Simulation summary

Compound	Case	Functional	Remark	Isotropic hyperfine parameter a for ²⁷Al [MHz]	²⁷Al anisotropic hyperfine constant b (A∥ = a + 2b) [MHz]
w-AlN	N–B defect pair (N_i–B_Al), charge 0, spin 1/2, about Cs symmetry, nucleus: Al with 4 N at 1.86 to 1.88 Å, 2.93 Å from the atom with the most spin	PBEsol on HSE06 geometries	the isotropic part lacks core polarization	-9.21	0.50